{"formula": "Y5S6", "sg": "C2/m, monoclinic", "xc": "r²SCAN", "unit-cell parameter a [Å]": 6.761, "lattice constant b [Å]": 11.70, "lattice parameter c [Å]": 6.737, "crystal density [g cm⁻³]": 4.212, "mean nearest-neighbour distance [Å]": 2.743, "conventional unit cell angle β [°]": 109.5}
{"formula": "B3 beryllium sulphide", "case": "-1.5% (111) biaxial strain", "xc": "HSE", "unit-cell parameter a [Å]": 4.812, "crystal density [g cm⁻³]": 2.449, "mean nearest-neighbour distance [Å]": 2.078, "shortest bond length from S to its first coordination sphere [Å]": 2.078, "d_max from S to its first coordination shell [Å]": 2.100, "ε⊥ (normal to the (111) plane) [%]": 0.567, "lab value": "unstrained BeS (cubic, F-43m): density = 2.36 g/cm³ (298 K); unstrained BeS (sphalerite, F-43m): a = 4.865 Å (298 K)"}
{"formula": "La2Hf2O5Se2", "sg": "I4/mmm, tetragonal", "case": "+0.75% (001) biaxial strain", "xc": "r²SCAN", "unit-cell parameter a [Å]": 4.081, "lattice parameter c [Å]": 24.54, "crystal density [g cm⁻³]": 7.092, "mean nearest-neighbour distance [Å]": 2.314, "shortest bond length from Hf to its first coordination sphere [Å]": 1.924, "d_max from Hf to its first coordination shell [Å]": 2.096}
{"formula": "La2FeAlO6", "sg": "C2/m", "xc": "r²SCAN", "unit-cell parameter a [Å]": 9.449, "lattice constant b [Å]": 5.447, "lattice parameter c [Å]": 5.496, "crystal density [g cm⁻³]": 6.580, "mean nearest-neighbour distance [Å]": 2.014, "conventional unit cell angle β [°]": 125.4}
{"formula": "CuHg2AlTe4", "sg": "Pmn2_1, orthorhombic", "case": "under uniaxial strain of -1% in the [100] direction", "xc": "r²SCAN", "unit-cell parameter a [Å]": 8.738, "lattice constant b [Å]": 7.748, "lattice parameter c [Å]": 7.340, "crystal density [g cm⁻³]": 6.697, "mean nearest-neighbour distance [Å]": 2.654, "shortest bond length from Al to its first coordination sphere [Å]": 2.632}
{"formula": "PtAgF6", "sg": "R-3", "case": "at 12 GPa", "xc": "r²SCAN", "unit-cell parameter a [Å]": 4.846, "lattice parameter c [Å]": 13.52, "crystal density [g cm⁻³]": 7.553, "mean nearest-neighbour distance [Å]": 1.951, "shortest bond length from Ag to its first coordination sphere [Å]": 2.188, "d_max from Ag to its first coordination shell [Å]": 2.188}
{"formula": "ordered In0.25Al0.75Sb0.25As0.75", "sg": "P3m1, trigonal", "case": "+1% (0001) biaxial strain", "xc": "HSE", "unit-cell parameter a [Å]": 4.206, "lattice parameter c [Å]": 13.65, "crystal density [g cm⁻³]": 4.307, "mean nearest-neighbour distance [Å]": 2.505, "shortest bond length from In to its first coordination sphere [Å]": 2.608, "d_max from In to its first coordination shell [Å]": 2.817}
{"formula": "Sc2CrNi9", "sg": "P4/mmm", "case": "+1.5% uniaxial strain along [001]", "xc": "GGA-PBEsol", "unit-cell parameter a [Å]": 3.572, "lattice parameter c [Å]": 10.98, "crystal density [g cm⁻³]": 7.942, "mean nearest-neighbour distance [Å]": 2.482, "shortest bond length from Ni to its first coordination sphere [Å]": 2.438, "d_max from Ni to its first coordination shell [Å]": 2.664}